trigonal MgZn₅O₆ in No. 157; optB88-vdW; CBM effective mass 0.18 m₀
cubic ZrCo₂ in No. 227; LDA (VWN); N(E) within ~0.2 eV of E_F 1.229 states/eV per atom
SnSe₂ (stannic selenide), ultrathin sheet, +1.2% in-plane uniaxial strain perpendicular to the shortest lattice vector; WC; energy relative to the unstrained structure 0.997 meV/atom; 2D uniaxial stress σ (positive in tension) 0.712 N/m
rhombohedral CaB₂PtO₆ in No. 148; GGA-PBEsol; calculated VBM–CBM gap 2.17 eV
cubic Mg₂Re₂O₇ in No. 227; PET-OMat-S (machine-learned potential); incompressibility 151 GPa
triclinic InGaAl₂Sb₄ in No. 1, ordered P1 structure with 58% unlike-atom pairs; GGA-PBEsol; directionally averaged hole effective mass (harmonic mean) 0.087 m₀; relative energy taking the Cm atomic ordering with 46% unlike-species pairs as zero -0.448 meV/atom
cubic AuAgGa₂ in No. 225; MACE-MPA-0 (machine-learned potential); frequency of the lowest Γ-point optical mode (negative values denote imaginary frequencies) 55.11 cm⁻¹
monoclinic CsKGe₂Br₆ in No. 6; r2SCAN+D3(BJ) (remark: doubtful: it includes the strain energy of another functional's geometry); formation enthalpy -1.37 eV/atom
double perovskite dicesium sodium yttrium hexachloride, P = 0.5 GPa; r²SCAN; calculated VBM–CBM gap 5.65 eV
trigonal Mn₂BiCl in No. 156, P = 6 GPa; r²SCAN; largest local spin magnetic moment μ_spin 3.938 μ_B
Li3Al2Sb2 in C2/m; GGA-PBEsol (remark: doubtful); c-axis length 5.460 angstrom
monoclinic Ti₃NbSi₈ in No. 8; GGA-PBEsol; formation enthalpy -0.62 eV/atom